DFT results

formula & symmetry & system & theory & result \\
\hline
AgInSeS & I2₁2₁2₁ & biaxial ε_∥ = +2%, (010) plane & PBE & d_max from S to its first coordination shell 2.571 angstrom; ε_⊥ (normal to the (010) plane) -2.769 % \\
Mo3WS8 & Imm2 & - & r2SCAN+D3(BJ) & d_max from S to its first coordination shell 2.408 angstrom \\
demicheleite-(Cl) (BiSCl) & - & pressurized to 6 GPa & r2SCAN+D3(BJ) & d_max from S to its first coordination shell 2.652 angstrom; (V − V_0)/V_0 -12.93 % \\
ordered SnS₁.₅Se₀.₅ & Pmc2₁ & uniaxial [010] strain of +1.2% & PBE+D3(BJ) & d_max from S to its first coordination shell 2.616 angstrom; avg. transverse strain ε_T -0.318 % \\
CrCS & Pmn2₁ & biaxial ε_∥ = +1.6%, (001) plane & PBEsol & d_max from S to its first coordination shell 1.720 angstrom; ε_⊥ (normal to the (001) plane) -0.880 % \\
Ge2STe & Cm & at 4 GPa & r2SCAN & d_max from S to its first coordination shell 2.537 angstrom; (V − V_0)/V_0 -9.877 % \\
anhydrite (CaSO4) & Cmcm & -4.5% biaxial strain in the (010) plane & PBEsol & d_max from S to its first coordination shell 1.478 angstrom; ε_⊥ (normal to the (010) plane) 2.720 % \\
ScCuSTe & Pmm2 & uniaxial [001] strain of -2% & r2SCAN & d_max from S to its first coordination shell 2.444 angstrom \\